Calculated properties

| compound | space group | case | method | E_vac − E_CBM [eV] |
|---|---|---|---|---|
| BaTa2O6 | Pmma | (001) surface, ending in 2 O over Ta2O2, from the bulk band edges | r²SCAN | 3.6 |
| (100)-oriented β-sodium metaaluminate surface | - | O-terminated, with NaAl beneath, from the bulk band edges | r²SCAN | 1.8 |
| Ba4ZrN4 | P-1 | (-113) surface, ending in N (out of Ba2ZrN2) over Ba (out of BaN), N (out of BaN), Ba2ZrN (out of Ba2ZrN2) and BaN, from the bulk band edges | r²SCAN | 1.1 |
| (10-11)-oriented MgBa2B6O12 surface | #148 | O-terminated, with O and 2 B beneath, from the bulk band edges | HSE | 0.7 |
| (11-20)-oriented ZrY2CaO6 surface | #146 | O-terminated, with 2 O beneath, from the bulk band edges | r²SCAN | 1.3 |
| (111)-oriented In3Ru surface | #136 | terminated by a half-occupied layer of In, with In beneath, from the bulk band edges | r²SCAN | 3.9 |
| (10-14)-oriented ScKO2 surface | #166 | O-terminated, with KSc beneath, from the bulk band edges | r²SCAN | 0.1 |
| (001)-oriented HgMgS2 surface | #115 | terminated by a half-occupied layer of Hg, with S beneath, from the bulk band edges | HSE | 4.5 |